formula & symmetry & functional & shear modulus G [GPa] & Young's modulus of elasticity [GPa] \\
\hline
W$_{3}$O$_{5}$(PO$_{4}$)$_{2}$ & P2$_{1}$/c, #14 & r2SCAN+rVV10 & 72 & 165 \\